Calculated properties

Formula; Symmetry; Theory; Theoretical band gap [eV]
rhombohedral SrPtCuZn; R3m, no. 160; PBEsol; 0.00